First-principles data

DD-PBE0 on HSE06 geometries run on tetragonal strontium titanate (space group I4/mcm), Cr on the Ti site (Cr_{Ti}), charge 0, spin 1, about C1 symmetry, nucleus: O with 1 Cr at 1.81 Å, 1 Ti at 2.12 Å and 2 Sr at 2.63 to 2.67 Å, 1.81 Å from the atom with the most spin (remark: some of the distortion may be the host's own; the sign means little, as η is near 1) finished: quadrupole coupling eQVzz/h of ¹⁷O = 3.20 MHz
DFT-PBEsol run on 5-atom zinc cluster adsorbed on the α-cristobalite SiO₂(101) surface bearing 2.4 trimethylsiloxy and 2.4 OH groups per nm², most stable configuration found, no reaction with the surface (remark: the same calculation in r2SCAN+rVV10 missed its lab check; an atom lies within the surface) finished: energy per atom relative to the bulk metal = 1.16 eV, binding energy per atom against free atoms (positive if bound) = 0.42 eV, energy to split into adsorbed clusters of 3 and 2 atoms = 1.05 eV
HSE06-D3(BJ) on r²SCAN+rVV10 geometries run on a 4-layer stack of GaSe in AbbA BccB CaaC BccB stacking, sites lettered from the bottom, anions in capitals (remark: not checked against measurements) finished: electrostatic potential step (vacuum above minus below) = -15.5 mV, out-of-plane 2D polarization (positive upward) = -0.137 pC/m
HSE06 ΔSCF on r²SCAN+rVV10 geometries run on anatase TiO₂(001) hydroxylated to 4.7 terminal OH groups/nm², C atom (in C7H11NTi; bonded to 3 H and N; one of 2 alike) of the adsorbed product of the step O-H* + O-Ti(C5H5)(NMe2)2* → (O)2Ti(C5H5)(NMe2)* + HNMe2 (earlier: TiCp(NMe2)3 binds at O-H and loses NMe2 as HNMe2), at a coverage of 0.78/nm² (remark: its lab check passed, but had no case like this; the real surface's full reconstruction is left out; the product may have lower forms) finished: core-level C 1s binding energy (from the vacuum level of the adsorbate-free surface, calibrated to one measured line) = 290.64 eV
hybrid DFT (HSE06) run on 4H-silicon carbide, Ge–O complex (Ge_{Si}–O_{C}), 4H polytype, charge +1, spin 1/2, on the hexagonal site of C and the quasi-cubic site of Si, about Cs symmetry, nucleus: Si with 4 C at 1.87 to 1.89 Å, 3.09 Å from the atom with the most spin, mean of 2 alike (remark: the isotropic part lacks core polarization) finished: isotropic ²⁹Si hyperfine coupling a = -18.3 MHz, axial ²⁹Si hyperfine coupling b (A∥ = a + 2b) = -0.93 MHz
DFT (r2SCAN) run on 2H-tungsten diselenide (space group P6₃/mmc), Cl–O complex (Cl_{Se}–O_{Se}), 2H polytype, at the measured lattice, charge +1, C3v symmetry, atom: the defect's Cl, with 3 W and 1 O as neighbours finished: on-site force constant (stiffest axis, with all other atoms held) = 11.5 eV/Å², on-site force constant (middle axis, with all other atoms held) = 7.91 eV/Å², on-site force constant (softest axis, with all other atoms held) = 7.79 eV/Å²
PBEsol on HSE06 geometries run on amorphous HfO2 on amorphous InGaZn4O7, Hf on Zn's site with added H (charge +3; 3.5 Å into the amorphous InGaZn4O7 from the interface; nearest its centre are H at 1.5 Å, Hf at 1.5 Å and O at 1.9 Å) in a stack (remark: atoms' shifts narrowly missed their lab check; one small model of the interface; includes a wider rearrangement of the stack) finished: initial-state Zn 2p binding-energy shift caused by the defect (one atom 2.6 Å from the defect's centre) = -0.36 eV, initial-state In 3d binding-energy shift caused by the defect (one atom 2.7 Å from the defect's centre) = 0.29 eV, initial-state In 3d binding-energy shift caused by the defect (one atom 2.8 Å from the defect's centre) = 0.21 eV, initial-state O 1s binding-energy shift caused by the defect (one atom 3.3 Å from the defect's centre) = 0.21 eV, initial-state Ga 2p binding-energy shift caused by the defect (one atom 3.4 Å from the defect's centre) = 0.29 eV, initial-state O 1s binding-energy shift caused by the defect (one atom 3.4 Å from the defect's centre) = -0.19 eV
DFT (r2SCAN) run on a regular Al-O bond near the interface of amorphous Al2O3 on β-Ga2O3(-201), 1.1 Å into the amorphous Al2O3 from interface 2, total charge 0, reaction: Al-O + H2 → Al-H + H-O (remark: one path at one site in one model; not checked against measurements) finished: forward barrier = 1.18 eV, reverse barrier = 0.03 eV, reaction energy (final less initial state) = 1.15 eV
ωB97X-D3(BJ) run on transition state of the gas-phase protolysis Pt(CH3)3Cp + CH3CH2OH → Pt(CH3CH2O)(CH3)2Cp + CH4, via the spin-singlet route finished: magnitude of the imaginary frequency = 1315 cm-1, total Hirshfeld charge on the first reactant's atoms = 0.19 e
HSE06 (partly with r²SCAN force constants) + T-matrix and Boltzmann transport run on zinc blende ZnSe, F on the Se site (F_{Se}), charge state +1, off-center F, free-carrier scattering neglected, defect concentration 1×10²⁰ cm⁻³ (remark: the same calculation in r2SCAN missed its lab check on dopants that give free carriers; the defect's scattering is probably a little low) finished: reduction of the lattice thermal conductivity at 300 K = 49 %, added thermal resistivity at 300 K = 55 m K/kW
LAK on r²SCAN+rVV10 geometries run on 2H-WS₂ (space group P63/mmc) doped with 2.3×10²¹ cm⁻³ chlorine occupying 6.25% of the sulfur sites, bulk vdW solid, neutral dopant array, undoped-host lattice parameters from r2SCAN+rVV10, site point group 3m, SOC off (remark: not checked against measurements; another form is close in energy, and other methods may prefer it; its carriers are neither clearly free nor bound) finished: share of the conduction band edge on Cl = 3.9 %, spin splitting of the conduction band edge (minority minus majority) = 0.131 eV
r²SCAN ΔSCF run on amorphous In-Ga-Zn oxide (In:Ga:Zn = 2:3:1), Zn atom (with a share of the trapped electrons; neighbours O at 2.04, 2.05 and 2.29 Å; nearest metal Ga at 2.54 Å; 1.56 Å from the defect) at an O vacancy with one H 2.5 Å away (charge -1; as H on metal; the missing O was bonded to 2 Ga and 1 Zn; the metals nearest to the vacant site are Ga at 1.4 Å, Zn at 1.6 Å, Ga at 2.9 Å, Ga at 3.4 Å and Zn at 3.4 Å) (remark: not checked against measurements; a learned potential made the glass; metals trap two of the electrons, and in HSE06 such forms are almost never as stable as charge +1; without the cell's charged background, about 0.2 eV higher per unit of positive charge) finished: core-level Zn 2p binding-energy shift (relative to its element's mean in the defect-free film) = 0.09 eV
HSE06 ΔSCF on r²SCAN geometries run on amorphous mixed oxide of indium, gallium and zinc in the atomic proportions 1:1:2, O atom (neighbours Zn at 1.87 Å (which has 3 O), Zn at 1.96 Å (4 O), Zn at 1.97 Å (5 O), In at 2.26 Å (5 O); 2.96 Å from the defect) at an O vacancy (charge +2; the missing O was bonded to 1 Ga and 2 Zn; nearest metals Zn at 2.4 Å, Zn at 2.5 Å, Ga at 3.0 Å, Zn at 3.1 Å and Ga at 3.3 Å) (remark: not checked against measurements; a learned potential made the glass; without the cell's charged background, about 0.2 eV higher per unit of positive charge) finished: core-level O 1s binding-energy shift (relative to its element's mean in the defect-free film) = 0.52 eV
PBEsol with a finer k-mesh on r²SCAN+rVV10 geometries run on MFM capacitor at V = 0 (film: Pca21 Hf₀.₅Zr₀.₅O₂ (001), both electrodes: HfN (111) with N termination), single-domain ordered-alloy slab with 8 cation planes, rock-salt-structured HfN strained to match it, abrupt contacts, P = 0 for cubic fluorite (remark: the same calculation in r2SCAN+rVV10 missed its lab check; the electrode is strained by up to 5.3%; an electrode reconstructed; sensitive to spin; includes any change in the interface's bonding) finished: change in the electron barrier on polarization switching (pointing away from the electrode minus toward it) = 0.60 eV
r²SCAN ΔSCF on r²SCAN+rVV10 geometries run on bare (0001)-oriented cobalt surface, W atom (in F5W; bonded to 5 F, and to Co of the surface) of the adsorbed product of the step WF6 → WF5* + F*, at a coverage of 1.19/nm² (remark: not checked against measurements; the product may have lower forms; about the mean of a spin-split line; less sure for a transition metal in a compound) finished: core-level W 4f7/2 binding-energy shift (relative to W bonded to 6 F in gaseous WF6, after adding the adsorbate-free surface's work function) = -7.29 eV, initial-state part of the W 4f7/2 shift (relative to W bonded to 6 F in gaseous WF6, after adding the adsorbate-free surface's work function) = -2.76 eV, final-state (screening) part of the W 4f7/2 shift (relative to W bonded to 6 F in gaseous WF6, after adding the adsorbate-free surface's work function) = -4.53 eV
DFT (r2SCAN) run on a-InZnO (In:Zn = 2:1), O atom (bonded to 3 In and 1 Zn; 3.28 Å from the defect) at an O vacancy holding one H (charge +1; as H on metal; the missing O was bonded to 3 In and 1 Zn; nearest metals Zn at 2.0 Å, In at 2.1 Å, In at 2.2 Å, In at 2.8 Å and In at 3.5 Å) (remark: not checked against measurements; a learned potential made the glass; without the cell's charged background, about 0.2 eV higher per unit of positive charge; with the core hole its sign may differ) finished: initial-state O 1s binding-energy shift (relative to its element's mean in the defect-free film) = -0.29 eV, initial-state O 1s binding-energy shift (relative to the same atom without the defect) = 0.16 eV
hybrid DFT (HSE06) run on HfSiO4 (space group I41/amd), Fe on Hf's site, charge +1, spin 7/2, about C1 symmetry finished: net spin on all the Fe atoms = 4.34 electrons, net spin on all the Hf atoms = -0.01 electrons, net spin on all the O atoms = 2.66 electrons, net spin on all the Si atoms = 0.01 electrons
r²SCAN+rVV10//rev-vdW-DF2 run on Ni(iPr-amd)2 adsorbed on Ni/Si-terminated NiSi(111) precovered with 0.6 iPr-amd per nm², 1.54 nm² cell, iPr-amd: N,N'-diisopropylacetamidinate (remark: the same calculation in rev-vdW-DF2 missed its lab check on clean surfaces; the surface itself rearranges) finished: adsorption energy (negative if bound) = -2.65 eV
rev-vdW-DF2 run on MoF₅ on Si-terminated tetragonal MoSi₂(112) with 14.5 preadsorbed F atoms per nm², A = 1.24 nm² (remark: the surface itself rearranges; the layer rearranges into a lower form than its reference; an adsorbed state may be short-lived; it may split as it lands; the layer has a lower arrangement that the search missed; may include a further rebuilding of the surface) finished: shortest bond from adsorbate F to surface Si = 1.79 Å, longest Mo-F bond length within the adsorbate = 2.17 Å
HISS run on C (space group Fd-3m), B on C's site next to a vacancy of C, net spin 2 μB at charge -1 and 1 μB at charge -2 (remark: the pair isn't bound at some charges; such values missed their lab check) finished: emission width at 0 K (electron capture at charge -1) = 0.25 eV, emission width at 0 K (hole capture at charge -2) = 0.28 eV
r²SCAN+rVV10 run on a 3-atom Sn cluster on W(110), with half a layer of O in threefold hollows (2×1), lowest flat-lying form finished: shortest Sn-Sn distance within the cluster = 2.98 Å, shortest distance to a surface O atom = 2.39 Å, net Bader charge on the cluster = 0.95 e, net Hirshfeld spin moment on the cluster = 0.0 μB, adhesion energy against the free cluster frozen in this shape (positive if bound) = 6.74 eV
PBEsol on HSE06 geometries run on wurtzite AlN (space group P63mc), S on N's site next to a vacancy of Al, charge 0, spin 1, about Cs symmetry finished: net spin on all the Al atoms = 0.07 electrons, net spin on all the N atoms = 1.83 electrons, net spin on all the S atoms = 0.10 electrons
DFT (r2SCAN) run on one additional S atom incorporated in an amorphous Ti₄₂Si₈N₅₀ matrix, in one cell, at the most stable site, with nearby atoms Si 2.19, Ti 2.31, Ti 2.56 Å away (remark: a most stable site has a host atom moved to another place, and a lower one may have been missed; a learned potential made the glass) finished: vibrational frequency of S in the fixed host (lowest of three modes) = 247 cm⁻¹, vibrational frequency of S in the fixed host (middle of three modes) = 255 cm⁻¹, vibrational frequency of S in the fixed host (highest of three modes) = 390 cm⁻¹
HSE06 ΔSCF on r²SCAN geometries run on amorphous mixed oxide of indium, gallium and zinc in the atomic proportions 1:3:2, Ga atom (neighbours O at 1.89, 1.95, 2.01 and 2.14 Å; H at 1.58 Å; nearest metal Ga at 2.81 Å; 1.58 Å from the defect) at an O vacancy with one H 3.6 Å away (charge -1; as H on metal; the missing O was bonded to 1 Ga and 3 Zn; the metals nearest to the vacant site are Zn at 1.2 Å, Ga at 1.6 Å, Zn at 2.4 Å, Ga at 3.0 Å and Ga at 3.5 Å) (remark: not checked against measurements; a learned potential made the glass; metals trap two of the electrons, and in HSE06 such forms are almost never as stable as charge +1; without the cell's charged background, about 0.2 eV higher per unit of positive charge) finished: core-level Ga 2p binding-energy shift (relative to its element's mean in the defect-free film) = -0.07 eV
RPBE ΔSCF on r²SCAN+rVV10 geometries run on bare (111)-oriented iridium surface, surface Ir atom (bonded to 9 Ir, and to Ti of the adsorbate; level with the adsorbate-free surface's top heavy atom) beside intact adsorbed Ti(OMe)4, at a coverage of 0.98/nm² (remark: its lab check passed, but had no case like this) finished: core-level Ir 4f7/2 binding energy (from the Fermi level, calibrated to one measured line) = 60.41 eV, core-level Ir 4f7/2 binding-energy shift (relative to the substrate's own line) = -0.40 eV
DFT (r2SCAN) run on amorphous mixed oxide of indium, gallium and zinc in the atomic proportions 1:2:1, 18 In atoms, pristine structure from quench run 8 (remark: such values missed their lab check, which had only other elements; a learned potential made the glass) finished: mean size of the quadrupole coupling C_Q of ¹¹⁵In (over all) = 217 MHz, mean size of the quadrupole coupling C_Q of ¹¹⁵In (over the 7 bonded to 5 O) = 260 MHz, mean size of the quadrupole coupling C_Q of ¹¹⁵In (over the 11 bonded to 6 O) = 190 MHz
DFT (r2SCAN) run on cubic tantalum carbide (space group Fm3̄m), vacancy-assisted Fe migration, Ta-site species + V_Ta pair, chemical-potential range cut off by elemental precipitation or spontaneous vacancies, stability against other compounds not imposed (remark: this method missed its lab check; diffusion in real samples may be far faster) finished: activation energy of diffusion with equilibrium vacancies (Ta-rich) = 7.11 eV, activation energy of diffusion with equilibrium vacancies (C-rich) = 6.48 eV
LDA on r²SCAN+rVV10 geometries run on freestanding rutile-type GeO₂ (P42/mnm) nanosheet with (101) faces and a thickness of 6 cation layers, 2×1 cell of area 46 Å², 2 O on each side replaced one-for-one with NH (remark: not checked against measurements) finished: surface energy (mean of both faces, relative to the crystal and free NH3 and H2O at 0 K) = 1.71 J/m2, energy relative to the bulk rutile (P42/mnm) phase and free NH3 and H2O at 0 K = 411.2 meV per cation, energy change from the bare film (per O replaced by NH, taking up NH3 and giving off H2O, negative if favorable) = -0.343 eV
G0W0@ωB97X-D3(BJ)//ωB97X-D3(BJ) run on gaseous ZnCl(OEt), name: chloro(ethoxo)zinc (remark: not checked against measurements) finished: binding energy of occupied level 14 (counted from the highest, with levels of like energy grouped) = 30.2 eV
DFT (r2SCAN) run on hexagonal hafnium diboride (space group P6/mmm), interstitial Os (Osᵢ) diffusion finished: Bader charge of Os (at the transition state) = -0.88 e, magnetic moment of Os (at the transition state) = 0 μB, relaxation volume (at the transition state) = 28.5 Å³, shortest Os-B distance (at the transition state) = 2.00 Å, shortest Os-Hf distance (at the transition state) = 2.14 Å
PBE0-D3(BJ)//ωB97X-D3(BJ) run on gas-phase dissociative ionization e⁻ + W(CO)4(NMe3) → W(CO)4 + NMe3⁺ + 2 e⁻ (remark: not checked against measurements) finished: thermochemical threshold energy at 0 K = 9.29 eV
HSE06 ΔSCF on r²SCAN geometries run on amorphous mixed oxide of indium, gallium and zinc in the atomic proportions 1:4:1, O atom (neighbours Ga at 1.87 Å (which has 5 O), Ga at 1.89 Å (5 O), In at 2.14 Å (6 O); 2.59 Å from the defect) at an O vacancy holding one H (charge -1; as H on metal; the missing O was bonded to 2 Ga; nearest metals Ga at 1.9 Å, Ga at 2.3 Å, Zn at 2.6 Å, Ga at 2.9 Å and Zn at 3.0 Å) (remark: not checked against measurements; a learned potential made the glass; metals trap two of the electrons, and in HSE06 such forms are almost never as stable as charge +1; without the cell's charged background, about 0.2 eV higher per unit of positive charge) finished: core-level O 1s binding-energy shift (relative to its element's mean in the defect-free film) = -0.57 eV